When corundum-type In2O3 [R-3c] is calculated with HSE06, the formation energy is -1.6 eV per atom. In the lab, In2O3 (R-3c) shows a formation enthalpy of -925.92 kJ/mol (α, 298 K).
We ran derived from r2SCAN and from the RPA on formation and cohesion (on r2SCAN's orbitals) on SrSi2 [P4332] and found that its disagreement between the RPA's formation energy and the functional's is 0.054 eV per atom.
When MnSiF6 [R-3] is calculated with r2SCAN+U, the volume is 12 Å³ per atom.
When NbNiSr2O6 [I4/m] is calculated with r2SCAN, the theoretical band gap is 0.0 eV.